Compound, Space group, System, Functional, VBM depth below vacuum [eV]
calcium ferrite (Fe2CaO4), -, (410) surface plane, r2SCAN meta-GGA, 4.17
ZnCsI3(010) slab, Cmc2_1, -, r²SCAN+rVV10, 6.13
Ta2NiMg2O8(100) slab, C2/c, -, r2SCAN meta-GGA, 5.21
Ag3Zn2SbO6, R-3c, (11-20) surface, r2SCAN meta-GGA, 5.72
Cs5Te3, I4/m, (121) surface, r2SCAN meta-GGA, 2.75
Al2Si2O7(11-1) slab, C2/c, -, r2SCAN meta-GGA, 8.33
Ti3SnO8, Cmmm, (100) surface, r2SCAN meta-GGA, 7.67
NO2TaF6(010) slab, Cmmm, -, r²SCAN+rVV10, 9.89
CuYBaTe3(130) slab, Cmcm, -, r2SCAN meta-GGA, 4.23
SrC4O4(100) slab, I4/mcm, -, r²SCAN+rVV10, 5.69
AlInZnTe4(100) slab, I-4, -, r2SCAN meta-GGA, 5.52
tetragonal TiBaO3(210) slab, P4mm, -, r2SCAN meta-GGA, 5.61
kesterite SnZnNa2S4(100) slab, -, -, r2SCAN meta-GGA, 6.40
AgHg2BSe4, I-42m, (001) surface, r²SCAN+rVV10, 5.07
SnAsN3(100) slab, P2_1, -, r2SCAN meta-GGA, 4.43
α-Cr2BaO7(11-1) slab, -, spin-paired calculation, r²SCAN+U, 8.08
ordered ZnSe0.5S0.5(112) slab, P-4m2, -, r2SCAN meta-GGA, 6.10
HfCs2Te3(100) slab, Cmcm, -, r2SCAN meta-GGA, 3.63
PdCrSbO6, P42nm, (110) surface, r²SCAN+U, 7.03
Y2Pt2O7, Fd-3m, (110) surface, r2SCAN meta-GGA, 4.27
Zn2SiSe4(101) slab, I-42m, -, r²SCAN+rVV10, 6.03
cryolite-type CrNa3F6(100) slab, -, -, r2SCAN meta-GGA, 4.94
YBa2F7(11-1) slab, C2/c, -, r2SCAN meta-GGA, 7.51
In4Se3(010) slab, Pnnm, -, DFT (PBEsol), 4.92